First-principles data

* AlIn in P4/mmm, +4.5% uniaxial strain along [001]: r²SCAN density of states within about 0.2 eV of the Fermi energy 0.425 states/eV per atom, uniaxial stress σ (positive in tension) 1.426 GPa
* K1 La1 Nb1 O6 Sn1 in F-43m, at 2.5 GPa: AM05 density of states within about 0.2 eV of the Fermi energy 0.623 states/eV per atom
* IrO2 in P42/mnm: LAK density of states within about 0.2 eV of the Fermi energy 0.514 states/eV per atom
* Nb1 Se2 Te2 W1 in P-6m2: rev-vdW-DF2 density of states within about 0.2 eV of the Fermi energy 0.588 states/eV per atom
* Ta1 V1 in R-3m: LDA density of states within about 0.2 eV of the Fermi energy 1.803 states/eV per atom, average band velocity magnitude at E$_{F}$ 3.672 10⁵ m/s
* simple cubic tin, at 8 GPa: WC density of states within about 0.2 eV of the Fermi energy 0.495 states/eV per atom, average band velocity magnitude at E$_{F}$ 13.99 10⁵ m/s
* Ge1 Mo2 Si5 W1 in Cm, under uniaxial strain of -3.6% in the [010] direction, other dimensions fixed: LAK density of states within about 0.2 eV of the Fermi energy 0.067 states/eV per atom
* As3 Mg2 Tl3 in P4mm: PBE (remark: doubtful) density of states within about 0.2 eV of the Fermi energy 0.367 states/eV per atom